First-principles data

crystal	case	method	remark	result
clean Ni(111)	ordered monolayer of the amine C6H7N (R-NH2 → RNH2*, R = phenyl), 4.81 molecules per nm², 2 per cell	r2SCAN+rVV10 on rev-vdW-DF2 geometries	not checked against measurements	monolayer formation energy per molecule from the uncoated substrate and the vapor (negative values favorable) -0.95 eV; work function Φ of the uncoated substrate 5.03 eV
bare Al(111)	ordered monolayer of the phosphonic acid C7H9O3P (R-PO(OH)2 → RPO3H* + ½ H2, R = benzyl), 4.84 molecules per nm², 2 per cell	rev-vdW-DF2	not checked against measurements; a thicker slab binds a little more weakly	monolayer formation energy per molecule from the uncoated substrate and the vapor (negative values favorable) -2.63 eV; energy change per unit area on reaction of the gas with the uncoated surface (negative if energy is released) -12.7 eV/nm²